DFT results

We ran rev-vdW-DF2 on CoCp(CO)2 adsorbed on bare Cu(111) (coverage 1.14 per nm², intact) and found that its shortest bond length between an C atom of the adsorbate and an Cu atom of the surface is 2.03 Å. We ran DFT-r2SCAN on an As atom occupying a Mg lattice site (As(Mg)) in magnesium oxide and found that its Bader charge of the As atom in charge state +3 is 2.83 e, its Bader charge of the As atom in charge state +1 is 1.61 e, its Bader charge of the As atom in charge state 0 is 1.00 e, its Bader charge of the As atom in charge state -1 is 0.34 e, its Bader charge of the As atom in charge state -2 is -0.27 e and its Bader charge of the As atom in charge state -3 is -0.91 e. When one Ar atom in amorphous silicon oxycarbide with 9% C and no H (modelled as Si42C10O64) (at one cell's lowest site, centred 3.38 Å from the nearest atom of the undisturbed glass, closest contact Ar to O 3.39 Å, at rest) is calculated with r2SCAN+rVV10 (remark: the glass is a bond-switching model), the Bader effective charge of argon is 0.00 e, the maximum atomic displacement of the glass is 0.01 Å and the strain energy E_strain of the host glass is 0.00 eV. We ran LC-ωPBE-D3(BJ)/SMD//B3LYP-D4 on the aqueous cleavage of the Si-O bond of Si(OH)F2-OSiH3 (a cluster model of SiO2) by H2F3⁻ (3 further explicit waters, etchant at 1 mol/L, associative path) (remark: this method missed its lab check) and found that its Gibbs energy change ΔG for forming the prereaction complex from the separated reactants at 25 °C is 25.1 kJ mol⁻¹, its relative Gibbs free energy of TS1 (Si-F bond forming and 2 H transfers, 25 °C, separated reactants set to zero) is 32.1 kJ mol⁻¹, its relative free energy ΔG of the adduct IM1 at 25 °C (separated reactants taken as zero) is 4.4 kJ mol⁻¹, its ΔG(separated reactants → TS2) at 25 °C (H transfer) is 8.4 kJ mol⁻¹, its ΔG(IM2) relative to isolated reactants (adduct, T = 25 °C) is 9.0 kJ mol⁻¹ and its third transition-state free energy at 25 °C for silicon–fluorine bond formation with hydrogen transfer, referenced to infinitely separated reactants is 25.1 kJ mol⁻¹.